compound; symmetry; method; result
Sc₄MnGe₈; Pmm2, no. 25; r2SCAN; "per-atom electron population of the occupied Ge(4p) states 2.9; occupied Ge 4p band center relative to the Fermi level -3.30 eV"
V₃Ni₄As₄; Pm, no. 6; r2SCAN; "per-atom electron population of the occupied V(3d) states 4.0; occupied V 3d band center relative to the Fermi level -2.02 eV; per-atom electron population of the occupied Ni(3d) states 8.8; occupied Ni 3d band center relative to the Fermi level -2.54 eV; per-atom electron population of the occupied As(4s) states 1.6; occupied As 4s band center relative to the Fermi level -12.46 eV"
Ba₄PdGa₄; P4₂/nmc, no. 137; r2SCAN; "per-atom electron population of the occupied Ga(4p) states 2.7; occupied Ga 4p band center relative to the valence band maximum -1.71 eV"
Bi₃B₇O₁₂; P1̄, no. 2; r2SCAN; "per-atom electron population of the occupied Bi(6s) states 1.9; occupied Bi 6s band center relative to the valence band maximum -10.54 eV; per-atom electron population of the occupied Bi(6p) states 2.4; occupied Bi 6p band center relative to the valence band maximum -2.55 eV; per-atom electron population of the occupied B(2p) states 1.1; occupied B 2p band center relative to the valence band maximum -7.83 eV"
MgRuO₄; P2₁/c, no. 14; r2SCAN; "per-atom electron population of the occupied Ru(4d) states 5.4; occupied Ru 4d band center relative to the Fermi level -4.77 eV; per-atom electron population of the occupied O(2p) states 4.9; occupied O 2p band center relative to the Fermi level -3.20 eV"
LiMoSb₂O₈; Cmmm, no. 65; r2SCAN+U; "per-atom electron population of the occupied O(2p) states 5.0; occupied O 2p band center relative to the valence band maximum -3.96 eV"
La₁₂Ni₆Bi; Im3̄, no. 204; r2SCAN; "per-atom electron population of the occupied La(5d) states 2.3; occupied La 5d band center relative to the Fermi level -1.62 eV; per-atom electron population of the occupied La(4f) states 0.2; occupied La 4f band center relative to the Fermi level -1.48 eV; per-atom electron population of the occupied Ni(3d) states 8.8; occupied Ni 3d band center relative to the Fermi level -2.14 eV"
Li₂Ga₃SbO₈; R3̄m, no. 166; r2SCAN; "per-atom electron population of the occupied Ga(4s) states 0.5; occupied Ga 4s band center relative to the valence band maximum -5.04 eV; per-atom electron population of the occupied Ga(4p) states 0.7; occupied Ga 4p band center relative to the valence band maximum -3.03 eV; per-atom electron population of the occupied Sb(5s) states 0.7; occupied Sb 5s band center relative to the valence band maximum -7.40 eV"
VH₂P₃O₁₀; P2₁/c, no. 14; r2SCAN+U; "per-atom electron population of the occupied V(3d) states 3.0; occupied V 3d band center relative to the valence band maximum -2.27 eV; per-atom electron population of the occupied H(1s) states 0.3; occupied H 1s band center relative to the valence band maximum -9.24 eV; per-atom electron population of the occupied P(3p) states 1.0; occupied P 3p band center relative to the valence band maximum -7.23 eV"
Y2SnGe; P21/m; r2SCAN; "per-atom electron population of the occupied Y(4d) states 2.1; occupied Y 4d band center relative to the Fermi level -2.02 eV; per-atom electron population of the occupied Sn(5s) states 1.3; occupied Sn 5s band center relative to the Fermi level -7.73 eV; per-atom electron population of the occupied Sn(5p) states 2.9; occupied Sn 5p band center relative to the Fermi level -2.60 eV"
Ca₃CdON₂; P4/mmm, no. 123; r2SCAN; "per-atom electron population of the occupied Cd(4d) states 9.9; occupied Cd 4d band center relative to the valence band maximum -9.11 eV; per-atom electron population of the occupied O(2p) states 5.4; occupied O 2p band center relative to the valence band maximum -3.29 eV; per-atom electron population of the occupied N(2p) states 4.7; occupied N 2p band center relative to the valence band maximum -1.72 eV"
VMnRuGa; F-43m; r2SCAN; "per-atom electron population of the occupied Ga(4s) states 1.2; occupied Ga 4s band center relative to the Fermi level -7.99 eV; per-atom electron population of the occupied Ga(4p) states 2.6; occupied Ga 4p band center relative to the Fermi level -3.94 eV"
Fr₂KAm₂Si₄O₁₄; Cmmm, no. 65; r2SCAN; "per-atom electron population of the occupied Si(3p) states 0.9; occupied Si 3p band center relative to the Fermi level -5.66 eV; per-atom electron population of the occupied O(2p) states 5.0; occupied O 2p band center relative to the Fermi level -3.59 eV"
Sr₃Cu₈Zn₃; Immm, no. 71; r2SCAN; "per-atom electron population of the occupied Cu(3d) states 9.8; occupied Cu 3d band center relative to the Fermi level -3.12 eV; per-atom electron population of the occupied Zn(3d) states 10; occupied Zn 3d band center relative to the Fermi level -7.54 eV"
Rb₂Li₂ThO₄; C2/m, no. 12; r2SCAN; "per-atom electron population of the occupied Rb(4p) states 5.9; occupied Rb 4p band center relative to the valence band maximum -10.38 eV; per-atom electron population of the occupied Th(6d) states 1.5; occupied Th 6d band center relative to the valence band maximum -2.08 eV; per-atom electron population of the occupied Th(5f) states 0.7; occupied Th 5f band center relative to the valence band maximum -0.97 eV"
Ru₂SbTe₃; Pm, no. 6; r2SCAN; "per-atom electron population of the occupied Ru(4d) states 7.5; occupied Ru 4d band center relative to the Fermi level -2.12 eV; per-atom electron population of the occupied Sb(5s) states 1.7; occupied Sb 5s band center relative to the Fermi level -9.26 eV; per-atom electron population of the occupied Sb(5p) states 3.2; occupied Sb 5p band center relative to the Fermi level -3.06 eV"
Ba₄Ag; P4/nbm, no. 125; r2SCAN; "per-atom electron population of the occupied Ba(5p) states 6.0; occupied Ba 5p band center relative to the Fermi level -14.79 eV; per-atom electron population of the occupied Ag(4d) states 9.9; occupied Ag 4d band center relative to the Fermi level -4.94 eV"
La₂YInO₆; P2₁/c, no. 14; r2SCAN; "per-atom electron population of the occupied La(5d) states 1.2; occupied La 5d band center relative to the valence band maximum -1.94 eV; per-atom electron population of the occupied La(4f) states 0.2; occupied La 4f band center relative to the valence band maximum -1.16 eV; per-atom electron population of the occupied Y(4d) states 1.2; occupied Y 4d band center relative to the valence band maximum -1.96 eV"
C₁₄H₉Cl₂N; P1̄, no. 2; r2SCAN+rVV10; "per-atom electron population of the occupied C(2p) states 2.8; occupied C 2p band center relative to the valence band maximum -5.06 eV; per-atom electron population of the occupied H(1s) states 0.7; occupied H 1s band center relative to the valence band maximum -5.90 eV; per-atom electron population of the occupied N(2p) states 3.5; occupied N 2p band center relative to the valence band maximum -3.85 eV"
Na₂ThBr₆; Pnnm, no. 58; r2SCAN+rVV10; "per-atom electron population of the occupied Th(6d) states 2.1; per-atom electron population of the occupied Th(5f) states 0.6; occupied Th 5f band center relative to the valence band maximum -0.72 eV; per-atom electron population of the occupied Br(4p) states 5.4; occupied Br 4p band center relative to the valence band maximum -1.06 eV"
Cs2RbTlF6; Fm-3m; r2SCAN; "per-atom electron population of the occupied Cs(5p) states 5.9; occupied Cs 5p band center relative to the valence band maximum -5.27 eV; per-atom electron population of the occupied Rb(4p) states 5.9; occupied Rb 4p band center relative to the valence band maximum -6.88 eV; per-atom electron population of the occupied Tl(6s) states 0.6; occupied Tl 6s band center relative to the valence band maximum -4.17 eV"
Y6Ni2Te; Immm; r2SCAN; "per-atom electron population of the occupied Te(5p) states 4.4; occupied Te 5p band center relative to the Fermi level -4.60 eV"
Sr₂La₂MgMnO₈; P4/mmm, no. 123; r2SCAN+U; "per-atom electron population of the occupied La(5d) states 1.2; occupied La 5d band center relative to the valence band maximum -2.15 eV; per-atom electron population of the occupied La(4f) states 0.2; occupied La 4f band center relative to the valence band maximum -1.37 eV; per-atom electron population of the occupied Mn(3d) states 4.8; occupied Mn 3d band center relative to the valence band maximum -4.47 eV"
C₇H₅NdO₇S; P1̄, no. 2; r2SCAN+rVV10; "per-atom electron population of the occupied O(2p) states 4.8; occupied O 2p band center relative to the valence band maximum -3.95 eV; per-atom electron population of the occupied S(3p) states 1.4; occupied S 3p band center relative to the valence band maximum -7.40 eV"
Ce(HCO2)3; R3m; r2SCAN+U; "per-atom electron population of the occupied Ce(5d) states 1.1; occupied Ce 5d band center relative to the valence band maximum -5.81 eV; per-atom electron population of the occupied Ce(4f) states 1.1; occupied Ce 4f band center relative to the valence band maximum -0.19 eV; per-atom electron population of the occupied H(1s) states 0.8; occupied H 1s band center relative to the valence band maximum -7.50 eV"
Sr₂Pt₄SnSb₃; P4̄m2, no. 115; r2SCAN; "per-atom electron population of the occupied Pt(5d) states 9.2; occupied Pt 5d band center relative to the Fermi level -3.56 eV; per-atom electron population of the occupied Sn(5s) states 1.6; occupied Sn 5s band center relative to the Fermi level -7.63 eV; per-atom electron population of the occupied Sn(5p) states 2.9; occupied Sn 5p band center relative to the Fermi level -3.47 eV"
Ba₂Rh₂Zn₃; C2/m, no. 12; r2SCAN; "per-atom electron population of the occupied Ba(5p) states 6.0; occupied Ba 5p band center relative to the Fermi level -13.85 eV; per-atom electron population of the occupied Rh(4d) states 8.9; occupied Rh 4d band center relative to the Fermi level -1.93 eV; per-atom electron population of the occupied Zn(3d) states 10; occupied Zn 3d band center relative to the Fermi level -7.21 eV"
Hf4AlC2O; P-6m2; r2SCAN; "per-atom electron population of the occupied O(2p) states 4.9; occupied O 2p band center relative to the Fermi level -6.61 eV"
Ba₇Bi₃O₂; I4/mmm, no. 139; r2SCAN+rVV10; "per-atom electron population of the occupied O(2p) states 5.3; occupied O 2p band center relative to the Fermi level -4.35 eV"
HoCuO₃; Pbcm, no. 57; r2SCAN; "per-atom electron population of the occupied Ho(5d) states 1.2; occupied Ho 5d band center relative to the valence band maximum -2.94 eV; per-atom electron population of the occupied Cu(3d) states 9.0; occupied Cu 3d band center relative to the valence band maximum -3.03 eV; per-atom electron population of the occupied O(2p) states 4.9; occupied O 2p band center relative to the valence band maximum -2.39 eV"
PrPd₂Ga; Pnma, no. 62; r2SCAN; "per-atom electron population of the occupied Pr(5d) states 2.1; occupied Pr 5d band center relative to the Fermi level -2.50 eV; per-atom electron population of the occupied Pd(4d) states 9.3; occupied Pd 4d band center relative to the Fermi level -3.20 eV; per-atom electron population of the occupied Ga(4s) states 1.2; occupied Ga 4s band center relative to the Fermi level -6.80 eV"
ScRhAs; Pnma, no. 62; r2SCAN; "per-atom electron population of the occupied As(4p) states 3.8; occupied As 4p band center relative to the Fermi level -4.41 eV"